DFT (r2SCAN) gives FeCo$_{4}$Al in C2/m, #12 a theoretical density of 7.72 g/cm3, a formation energy with respect to competing phases of 58 meV per atom, a cohesive energy (E$_{coh}$) of 4.73 eV atom⁻¹ and a N(E$_{F}$) of 0.73 per eV per atom.
DFT (r2SCAN) predicts that SrBi2O4 in I4/mmm has an E$_{f}$ of -1.78 eV atom⁻¹.
DFT (r2SCAN) predicts that rhombohedral K2Sn2O3 in R-3m has an E$_{f}$ of -1.59 eV atom⁻¹.
hybrid DFT (HSE06) predicts that YbBe$_{11}$Se$_{12}$ in P$\bar{3}$1m, #162 has a calculated band gap of 0.57 eV.
G0W0 from r²SCAN (with r²SCAN's spin-orbit coupling added) predicts that AgC2O2 in P21/c has a calculated direct QP gap (G₀W₀+SOC) of 3.32 eV and a calculated G₀W₀+SOC gap difference E$_{g}$(direct) − E$_{g}$(fundamental) of 0.16 eV.
DFT (r2SCAN) predicts that WPt3 in Cm has a theoretical density of 20.98 g/cm3, a formation energy with respect to competing phases of 18 meV per atom and a N(E$_{F}$) of 0.54 per eV per atom.
r²SCAN+rVV10 predicts that Ge in I$\bar{4}$3m, #217 has a shear modulus of 44 GPa and a Young's modulus E of 108 GPa. Measurements on Ge (Fd-3m) find a shear modulus of 55 GPa (polycrystal, 298 K) and a Young's modulus of 128 GPa.
r²SCAN, against HSE06's band edges predicts that interstitial H in Ba3SnTe4 in R3m has a formation energy of H_i⁺ at the VBM of 0.89 eV.